Calculated properties

Compound & Space group & System & Theory & Remark & Surface formation energy [J m-2] & experimental value \\
\hline
tetragonal zirconium(IV) oxide(100) & - & 5.4 Å thin film & rigid-ion Morse (force field) & doubtful & 2.5 & ZrO2 (tetragonal, P42/nmc): mean surface energy 0.9 J/m² (powder, nanostructure, surface enthalpy, nanocrystalline, area from XRD crystallite size, oxide melt solution calorimetry) \\
orthorhombic Y$_3$Ru(010) & Pnma, No. 62 & 9.1 Å thin film & rev-vdW-DF2 & doubtful: it includes the strain energy of another functional's geometry & 1.1 & - \\
InGaP2 & R-3m & (11-20) surface, 5.6 Å film & LDA & doubtful: it includes the strain energy of another functional's geometry & 1.0 & - \\
trigonal Sn$_2$GeSeTe$_2$(11-20) & P3m1, No. 156 & 4.3 Å thin film & PET-OMAD-S (machine-learned potential) & - & 0.2 & - \\
B20 cobalt monogermanide(001) & P2$_1$3, No. 198 & 4.6 Å thin film & PBE & - & 1.2 & - \\
tetragonal Hg$_5$Se$_4$Te(100) & I-4m2, No. 119 & 4.4 Å thin film & LDA & doubtful: it includes the strain energy of another functional's geometry & 0.2 & - \\
orthorhombic Pd$_5$PtGe$_3$(010) & Amm2, No. 38 & 5.8 Å thin film & MACE-MPA-0 (machine-learned potential) & - & 1.3 & - \\
rock salt lead monosulfide(110) & - & 6.3 Å thin film & r2SCAN & doubtful: it includes the strain energy of another functional's geometry & 0.7 & - \\
tetragonal VNbO$_4$(100) & I-4m2, No. 119 & 5.8 Å thin film & RPBE & doubtful: it includes the strain energy of another functional's geometry & 0.6 & - \\
hcp Cu & P63/mmc & (0001) surface, 10.3 Å film & r2SCAN & doubtful: it includes the strain energy of another functional's geometry & 1.6 & Cu (Fm-3m): mean surface energy 1.78 J/m² \\
TiTaSi4 & Amm2 & (010) surface, 5.3 Å film & MACE-MPA-0 (machine-learned potential) & - & 2.1 & - \\
monoclinic InGa$_2$AlP$_4$(010) & Cm, No. 8 & 4.0 Å thin film & MACE-MPA-0 (machine-learned potential) & - & 0.6 & - \\
clinopyroxene magnesium metagermanate(001) & - & 5.1 Å thin film & PBE+D3(BJ) & doubtful: it includes the strain energy of another functional's geometry & 1.4 & - \\
zinc blende gallium(III) antimonide(110) & - & 12.8 Å thin film & PET-OMat-S (machine-learned potential) & - & 0.4 & - \\
δ′-NbN & P63/mmc & (10-10) surface, 5.1 Å film & PBEsol & - & 2.5 & - \\
Cd3HgZnTe5 & Cm & (010) surface, 6.8 Å film & PET-OMat-S (machine-learned potential) & - & 0.2 & - \\
orthorhombic hafnium zirconate(010) & Pmmn, No. 59 & 3.6 Å thin film & PBE & - & 0.8 & - \\
HfTi3N2 & Amm2 & (010) surface, 10.4 Å film & PBEsol & - & 2.4 & - \\
monoclinic Sc$_5$InN$_6$(100) & C2/m, No. 12 & 14.3 Å thin film & optB88-vdW & doubtful: it includes the strain energy of another functional's geometry & 3.0 & - \\
tetragonal SrCo$_2$As$_2$(101) & I4/mmm, No. 139 & 11.3 Å thin film & PBE & - & 0.9 & - \\
tetragonal Ti$_2$Cu(100) & I4/mmm, No. 139 & 7.2 Å thin film & vdW-DF-C09 & doubtful: it includes the strain energy of another functional's geometry & 2.7 & - \\
tetragonal MgZnO$_2$(110) & P4/mmm, No. 123 & 4.2 Å thin film & rigid-ion Morse (force field) & - & 1.0 & - \\
orthorhombic Cu2GeSe3 & Imm2 & (100) surface, 6.1 Å film & PET-OMat-S (machine-learned potential) & - & 0.3 & - \\
orthorhombic InGaAlAs$_3$(100) & Imm2, No. 44 & 4.1 Å thin film & PBEsol & - & 0.6 & - \\